Computed values

amorphous multicomponent oxide with In, Ga and Zn cations in a mole ratio of 2:3:1, O atom (neighbours Ga at 1.82 Å (which has 4 O), Ga at 1.84 Å (4 O), Zn at 2.09 Å (5 O)), quenched structure 5, no defects, broadening of 1 eV, energy axis shifted so the ZnO peak matches experiment by r2SCAN with half a core hole (remark: such values missed their lab check; a learned potential made the glass) → O K-edge XANES onset energy at σ = 0.25 Mb 532.43 eV, centroid energy of the O K-edge absorption spectrum between 528 and 548 eV 539.29 eV, energy position of peak 1 of 5 in the O K-edge X-ray absorption near-edge structure 534.9 eV, position of the 2nd of 5 oxygen K-edge absorption peaks 536.4 eV, position of the 3rd of 5 oxygen K-edge X-ray absorption peaks 537.8 eV, O K-edge XAS peak position (4th of 5 peaks) 542.7 eV
NH2/OH/NH-terminated a-Si2N2O (1.7, 3.4 and 3.4 groups/nm², respectively), etch step (*NH)2(*O)SiF + HF(g) + HF(g) → (*NH)(*O)SiF2 + *NH2 + HF(g) (HF breaking the Si-N back bond, with a second HF as the proton's relay), Si–F = 1.59 Å, Si–O = 1.64 Å and Si–N = 1.69/1.71 Å at the reacting Si before scission of its 1.71 Å bond, 1.18 nm² supercell by RPBE//r2SCAN+rVV10 (remark: not checked against measurements; its edge-sharing tetrahedra may be unusually reactive; one patch of a glass that a learned potential made; one site of one small amorphous model; the surface is metastable, as it has a lower form) → ΔE_rxn with reactants and products at infinite separation -0.72 eV, final-state energy relative to the separated reactants (products still adsorbed) -0.88 eV, E_des of the gaseous product 0.16 eV
CaTiO3-based perovskite alloy with 1 Bi on the Ca sublattice and 1 Sc on the Ti sublattice per 8 formula units, single stress-free SQS, space group P1, pseudocubic axes a ≤ b ≤ c, single-domain response at 0 K and constant strain by PBEsol (remark: the same calculation in r2SCAN+rVV10 missed its lab check; the perovskite cell's tilts and polarity may come from its cation order; functionals disagree on how polar it is; seems to include a switch that may be irreversible; the cell is polar, so this may be a frozen ferroelectric's response; r2SCAN+rVV10 overestimates undoped CaTiO3's permittivity) → large-signal permittivity along b over ±1 MV/cm 168, induced polarisation along the b axis at 1 MV/cm, in the stiffer sense 10.79 μC cm⁻², volumetric capacitive energy density at 1 MV cm⁻¹ along b, for the field sign giving the smaller induced polarization 4.80 J/cm³, electric-field-induced polarisation under 1 MV/cm in the more polarisable sense of the b axis 18.77 μC cm⁻², energy storage density at 1 MV/cm along b, in the softer direction 7.01 J/cm³
sapphire (alumina), Si dopant on an Al site adjacent to a Mg dopant on an Al site, lowest formation energy configuration for each q by HSEsol (remark: not checked against measurements) → relaxation volume for q = +1, EF at the VBM 2.4 Å3, relaxation volume (charge state +1, electron reservoir at the CBM) 10.4 Å3
cubic Ir-Al compound IrAl in Pm-3m, Au diffusion by exchange with a vacancy, on the Al sublattice, in a pair with one Al vacancy by r²SCAN (remark: this method missed its lab check; the ideal crystal is unstable in this method; may not be converged with the cell's size) → activation energy for diffusion with a frozen-in vacancy concentration 2.65 eV
adsorbate-free CoSi2(111) cut to expose an intact Si-Co-Si sandwich layer, C atom (bonded to H, 2 C and Zr) of intact adsorbed ZrCp(NMe2)3, surface coverage 0.91 nm⁻² by r2SCAN on r2SCAN+rVV10 geometries (remark: partly dissociated, with a bond stretched by over 18%) → net Bader charge of the carbon atom in the ground state -0.37 e
amorphous InGaZnO4 with 6.9 OH per nm², band of the Ga-O stretch of OH bonded to Ga (one mode per cell) at the reacting site after the step O-H* + SiMe3(NMe2) → O-SiMe3* + HNMe2, 1.2 nm² cell by PBEsol (remark: one small patch, and a learned potential made the glass; the product may have lower forms) → average length of the bonds undergoing the stretching vibration 1.830 Å
F-terminated amorphous HfO2 (6.7 F nm⁻²), surface Hf atom (bonded to 6 O, and to F of the adsorbate; 3.7 Å below the adsorbate-free surface's top heavy atom) beside intact adsorbed SiF4, surface coverage 0.84 nm⁻² by HSE06 ΔSCF on r2SCAN+rVV10 geometries (remark: its lab check passed, but had no case like this; one small patch, and a learned potential made the glass; the surface is metastable, as it has a lower form; a bond of the surface opens; less sure for a transition metal in a compound) → EB(Hf 4f7/2) − EB(substrate Hf 4f7/2) 0.40 eV
hydroxylated hexagonal La2O3(0001) surface with 10.0 OH/nm², reaction OH* + N2H4 → NHNH2* + H2O (surface group's replacement), in-plane supercell area 1.20 nm² by transition-state theory on HSE06-D3(BJ)//r2SCAN+rVV10 (remark: not checked against measurements; the barrier may be largely the molecule's release from another site; the products lie above the transition state; the saddle may be that of another motion) → base-10 logarithm of the rate constant (s⁻¹) at 300 °C, with the adsorbed state as the initial state 3.2, base-10 logarithm of the rate constant (s⁻¹) at 400 °C, with the adsorbed state as the initial state 4.5
vacant oxygen site near the boundary between amorphous Al2O3 and the (-201) face of β-phase Ga2O3, depth in a-Al2O3 = 0.7 Å, relative to interface 2 by HSE06 (remark: one site in one model; a metastable level; this method missed its lab check) → (+1/0) charge transition level above the VBM of β-Ga2O3 3.69 eV
a bilayer of GaSe-type GaInSe2 (Se-Ga-In-Se from the bottom) on GaSe-type GaInSe2 (Se-In-Ga-Se from the bottom) sliding from AbbA BccB to AbbA CaaC stacking, sites lettered from the bottom, anions in capitals by optB86b-vdW (remark: not checked against measurements) → unit-cell parameter frozen at the single-layer value 3.893 Å, change in the electrostatic potential offset (upper vacuum plateau minus lower) 44.1 mV, switchable 2D polarization (half the absolute change in out-of-plane dipole moment per unit area) 0.195 pC/m, C11 (2D, monolayer) 60.9 N/m, C12 (2D, monolayer) 15.4 N/m
single Ta atom on suspended pristine single-layer 1H-WSe2, 4% biaxial tension applied by HSE06+rVV10 on r2SCAN+rVV10 geometries (remark: not checked against measurements; may not be converged) → penetration barrier through the sheet from the most stable site 5.10 eV